Compound, Symmetry, Theory, Result
HfCo5, P63mc, r2SCAN meta-GGA, V/N 12.4 Å^3/atom
V2CAs2, "R-3m, #166", r2SCAN+rVV10, total magnetic moment per atom 0.00 μ_B/atom
Fe4Co5Ge3, I-4m2, r2SCAN meta-GGA, largest atomic magnetic moment 3.05 μB; Js 1.45 T; absolute spin polarisation at the Fermi level 59 %; energy gain of the FM state over the most stable alternative spin configuration 118 meV per magnetic atom
Ti5Al2, Cmmm, r2SCAN meta-GGA, mass density 4.13 g/cm3; ΔE vs. competing phases 101 meV atom⁻¹; cohesive energy 4.59 eV/atom; density of states at the Fermi level 0.79 per eV per atom